Simulation summary

When an extra Ge atom in amorphous SiOₓ with x = 1.5 (charge +1, Fermi level at mid-gap, mean over cells' lowest sites) is calculated with HSE06 on r²SCAN geometries (remark: not checked against measurements; the glass is a bond-switching model; charge or spin leaves the guest in some cells), the E_sol (ref. free Ge atom) is -0.38 eV. When a C substitutional on As complexed with a C substitutional on As in CuAu-I ordered In0.5Ga0.5As (P-4m2) (In and Ga in alternate (001) planes (the real alloy is mostly random), charge +2, C1 symmetry, local vibrational mode: the 2nd highest of 4 found about its light atoms) is calculated with r2SCAN, the kinetic energy distribution (KED) fraction for one of the two C atoms in the defect is 0.44, the proportion of the vibrational mode's kinetic energy carried by the other atom of the defect's C pair is 0.41, the kinetic energy distribution (KED) fraction for one gallium atom 2.01 Å from the defect's carbon is 0.11, the kinetic energy distribution (KED) fraction for one gallium atom 2.08 Å from the defect's carbon is 0.04 and the angle between the c axis and the displacement of one of the two C atoms in the defect is 81 °. When amorphous Ge2As3Se5 with one added Co atom (q = +3, ensemble mean over amorphous models, lowest-energy site in each) is calculated with r2SCAN (remark: a learned potential made the glass; the guest binds to a flaw of the glass in some cells; charge or spin leaves the guest in some cells), the Co Bader charge is 0.54 e and the spin moment of the whole cell (N↑ − N↓) is 1 μ_B. When an As-vacancy defect close to the Al2O3-on-GaAs(001) interface (GaAs termination: Ga) (depth 1.7 Å into GaAs from interface 1 (top cation-terminated GaAs(001)/Al2O3 interface), bonded to 4 Ga) is calculated with HSE06 (remark: one site in one model; the defect moves or rebonds away from this site), the net spin moment of the cell at charge +2 is 1 μ_B, the shortest Ga–Ga internuclear distance across the vacancy with defect charge q = +2 is 2.40 Å and the largest local magnetic moment by Hirshfeld analysis, on Ga, charge state +2 is 0.19 μ_B. We ran PBEsol ΔSCF on HSE06 geometries on an O atom (bonded to 3 Hf at 2.02 to 2.22 Å; 2.2 Å from the defect's centre; 3.1 Å into the monoclinic HfO2 from the interface) at an O vacancy (charge +2; 2.5 Å into the monoclinic HfO2 from the interface) in a stack of monoclinic HfO2(001) on amorphous SiO2 (remark: atoms' shifts narrowly missed their lab check; one small model of the interface) and found that its O 1s XPS peak shift on the binding-energy scale, measured from the mean position inside the defect-free monoclinic-phase HfO2 is 0.61 eV, its initial-state term of ΔE_B(O 1s) relative to the mean E_B inside defect-free monoclinic HfO2 is 0.56 eV and its O 1s ΔBE, final-state part (ref. mean line inside defect-free m-HfO2) is 0.05 eV. When an N vacancy with added H and F near the interface of Si3N4 on the polar faces of GaN (1.4 Å into the GaN from interface 1, the Ga face, (0001), of GaN against Si3N4) is calculated with r2SCAN (remark: one site in one model; shallow levels aren't counted), the equilibrium charge state with E_F = E_VBM of GaN is 3 e and the stable charge state for the Fermi level at the GaN conduction band minimum is 1 e. We ran r2SCAN on a Zn substitutional on O in IrO2 (P42/mnm) and found that its net Bader charge of zinc is 0.86 e, its local magnetic moment on Zn is 0 μ_B, its relaxation volume is 7.2 Å³, its shortest Zn-O interatomic distance is 1.96 Å and its shortest Zn-Ir interatomic distance is 2.33 Å. When an I substitutional on As in luzonite Ga0.75Al0.25As (P-43m) (ordered compound, μ_i set to the pure elements) is calculated with r²SCAN with HSE06 band edges (remark: not checked against measurements), the defect formation energy E^f for a mid-gap Fermi level is 1.93 eV and the most stable charge state with the Fermi level at midgap is 2 e. When a Cu substitutional on Zn complexed with a Si substitutional on Zn in ZnO (most favourable atomic arrangement for each defect charge) is calculated with DD-r²SCAN (remark: not checked against measurements), the relaxation volume for q = +1, E_F at the VBM is 0.1 Å³, the relaxation volume ΔV_rel of the +1 charge state, Fermi energy at the conduction band edge is 2.6 Å³, the dΔE_f/dε for (001) in-plane biaxial strain (positive in tension), q = +1, ε_F = 0 at the VBM is -13 meV/%, the lowest slope of formation energy vs. tensile strain among defect orientations, uniaxial stress along [100], charge +1, Fermi level at the valence band maximum is -24 meV/% and the max. dE_f/dε over orientations (uniaxial stress ∥ [100], tensile ε > 0, q = +1, E_F = E_VBM) is 10 meV/%. We ran HSE06 on a Si substitutional on Hf complexed with a W substitutional on Hf in m-HfO2 (charge -2, spin 1, about C1 symmetry, nucleus: O with 1 Si at 1.67 Å, 1 Hf at 2.15 Å and 1 W at 2.15 Å, 2.15 Å from the atom with the most spin) (remark: may be spin-contaminated) and found that its ¹⁷O A_iso is 27.6 MHz, its ¹⁷O anisotropic HFCC A_aniso (A∥ = A_iso + 2A_aniso) is 5.61 MHz, its e²qQ/h for ¹⁷O is -3.64 MHz, its η_Q is 0.86, its Voronoi spin population of the atom is 0.022 electrons and its atomic s spin population ρ_s (PAW sphere) is -0.007 electrons. We ran rev-vdW-DF2 on SiHCl2 adsorbed on Ni-terminated δ-Ni2Si(100) (axes b < a < c) precovered with 22.9 Ni per nm² (supercell area of 1.05 nm²) and found that its net Bader charge of the adsorbate is -0.11 e, its ΔWF on adsorption is 0.15 eV and its upper end of the adsorbate's harmonic vibrational spectrum is 1643 cm^-1. When an O atom (in C3H8O2Ti; bonded to H and Ti; accepting an H bond from O, donating an H bond to O) of the adsorbed product of the step (O)2Ti(OiPr)2* + H2O → (O)2Ti(OH)(OiPr)* + iPrOH (earlier: Ti(OiPr)4 binds at O-H and loses OiPr as iPrOH, then the grafted group loses OiPr as iPrOH to another O-H) on hydroxylated anatase TiO2(001), with 4.7 terminal OH per nm² (coverage 0.78 per nm²) is calculated with HSE06 ΔSCF on r²SCAN+rVV10 geometries (remark: its lab check passed, but had no case like this; the real surface's full reconstruction is left out; the product may have lower forms), the O 1s core-level binding energy (CLBE, from the surface's pre-adsorption vacuum level, aligned to one measured peak) is 536.59 eV and the O 1s chemical shift referenced to the substrate's own O 1s line is 0.83 eV. We ran r²SCAN + T-matrix and Boltzmann transport on interstitial P in zinc-blende GeSi (F-43m) (ordered model, charge -1, no free-carrier scattering) (remark: this method missed its lab check on dopants that give free carriers; the real, disordered material conducts heat much less well) and found that its lattice thermal conductivity (LTC) with 1 × 10^17 defects/cm^3 at T = 300 K is 126 W/(m K), its lattice thermal conductivity (LTC) with 1 × 10^18 defects/cm^3 at T = 300 K is 116 W/(m K), its κ_lat(300 K) at a defect concentration of 1×10¹⁹ cm⁻³ is 79.5 W/(m K) and its k_ph (300 K, defect conc. 1e20 cm⁻³) is 29.9 W/(m K). When an intermediate of the gas-phase ligand exchange Ni(CH3)Cl + Al(CH3)3 → Ni(CH3)2 + Al(CH3)2Cl (triplet, with both the old and the new bonds) is calculated with r²SCAN-D4//ωB97X-D3(BJ) (remark: not checked against measurements), the ΔH(298 K) relative to separated reactants is -142.2 kJ/mol. When an O atom (bonded to 2 Ga and 1 Zn; 2.55 Å from the defect) at an O vacancy (charge 0; the missing O was bonded to 1 Ga and 2 Zn; nearest metals Zn at 1.3 Å, Ga at 1.6 Å, Ga at 2.8 Å, Zn at 2.9 Å and Zn at 3.4 Å) in amorphous In-Ga-Zn-O (In:Ga:Zn = 1:3:6) is calculated with HSE06 on r²SCAN geometries (remark: such values missed their lab check; a learned potential made the glass), the ¹⁷O quadrupole coupling C_Q (eQV_zz/h) is 5.04 MHz. When an O atom (bonded to 3 In and 1 Zn; 2.76 Å from the defect) at an O vacancy holding one H (charge +1; as H on metal; the missing O was bonded to 3 In and 1 Zn; nearest metals Zn at 2.0 Å, In at 2.1 Å, In at 2.2 Å, In at 2.8 Å and In at 3.5 Å) in amorphous In-Zn oxide (In:Zn = 2:1) is calculated with LAK on r²SCAN geometries (remark: such values missed their lab check; a learned potential made the glass), the ¹⁷O quadrupole coupling C_Q (eQV_zz/h) is 2.37 MHz. We ran HISS on an Al substitutional on Si complexed with the N vacancy in β-Si3N4 (P63/m) (at the N site with 3 Si neighbors (average distance 1.74 Å), spin moment 1 μB in the -1 charge state and 0 μB in the -2 charge state) (remark: the pair isn't bound at some charges; this method missed its lab check) and found that its transition level ε(−/2−) measured from the VBM is 4.51 eV and its transition level ε(−/2−) measured down from the CBM is 2.12 eV. We ran r2SCAN on a N substitutional on O in quartz-type GeO2 (total magnetic moment 1 μB for q = +2 and 2 μB for q = +1, metastable configuration at q = +1) (remark: it has rearranged away from the named sites; the same atoms are lower as another defect) and found that its mass-weighted lattice relaxation ΔQ between the +2 and +1 charge states is 7.56 amu^½ Å and its maximum atomic displacement between charge states +2 and +1 is 0.41 Å. When a C atom (bonded to 2 H, C and Ga; C-C 1.52 Å, C-Ga 2.07 Å) of intact adsorbed GaEt3 on bare Ge(100), with buckled dimers (p(2×2)) (coverage 0.78 per nm²) is calculated with HSE06 ΔSCF on r²SCAN+rVV10 geometries (remark: its lab check passed, but had no case like this; at best metastable, as a reacted form is lower), the C 1s core-level binding energy (CLBE, from the surface's pre-adsorption vacuum level, aligned to one measured peak) is 288.14 eV. We ran LAK + Landauer transport on Ni at the Σ3 (112)[1-10] symmetric tilt grain boundary in fcc Al (interstitial, 5.12 solute atoms per nm²) (remark: the same calculation in r2SCAN missed its lab check on pure metals' clean boundaries; may not be converged) and found that its RA_doped − RA_clean is 0.236 fΩ m², its RA product is 0.587 fΩ m², its 1 − T̄ (T̄ = mean electron transmission probability) is 44.9 % and its G/A (Landauer) is 0.7646 ×10¹⁵ S/m². We ran r2SCAN on an O substitutional on N complexed with interstitial H in GaN (total magnetic moment 0 μB for q = +2 and 1 μB for q = +1, metastable configuration at q = +2) (remark: one charge is never the lowest (negative U); the pair isn't bound at some charges; from an extrapolated curve; such values missed their lab check) and found that its structural relaxation energy of the q = +1 state from the atomic positions of the q = +2 state is 0.94 eV and its Huang–Rhys factor for lattice relaxation after the charge-state change +2 → +1, evaluated in charge state +1 is 35. When gaseous Hmmp (name: 1-methoxy-2-methyl-2-propanol) is calculated with G0W0@ωB97X-D3(BJ)//ωB97X-D3(BJ), the electron binding energy of occupied level 1, numbered downward from the highest with degenerate levels taken together is 10.4 eV, the electron binding energy of occupied level 2, numbered downward from the highest with degenerate levels taken together is 11.7 eV, the electron binding energy of occupied level 3, numbered downward from the highest with degenerate levels taken together is 12.2 eV, the electron binding energy of occupied level 4, numbered downward from the highest with degenerate levels taken together is 12.9 eV, the electron binding energy of occupied level 5, numbered downward from the highest with degenerate levels taken together is 13.7 eV and the electron binding energy of occupied level 6, numbered downward from the highest with degenerate levels taken together is 14.5 eV. When gaseous W(CO)5(NMe3) (name: pentacarbonyl(trimethylamine)tungsten) is calculated with G0W0@ωB97X-D3(BJ)//ωB97X-D3(BJ) (remark: not checked against measurements), the electron binding energy of occupied level 7, numbered downward from the highest with degenerate levels taken together is 14.0 eV, the electron binding energy of occupied level 8, numbered downward from the highest with degenerate levels taken together is 14.1 eV, the electron binding energy of occupied level 9, numbered downward from the highest with degenerate levels taken together is 14.5 eV, the electron binding energy of occupied level 10, numbered downward from the highest with degenerate levels taken together is 14.6 eV, the electron binding energy of occupied level 11, numbered downward from the highest with degenerate levels taken together is 14.9 eV and the electron binding energy of occupied level 12, numbered downward from the highest with degenerate levels taken together is 15.2 eV. When a Si atom (bonded to 3 N at 1.70 to 1.71 Å and 1 Sb at 2.62 Å; bonded to the added Sb; 4.7 Å into the amorphous Si3N4 from the other interface) at a Si dangling bond (backed by three N) with Sb in place of the Si (charge -2; 6.5 Å into the amorphous Si3N4 from the interface) in a stack of SiO2/Si3N4 stack is calculated with HSE06 (remark: one small model of the interface; the defect has rebonded away from its first site), the IAO partial charge on Si in the ground state is 1.17 e.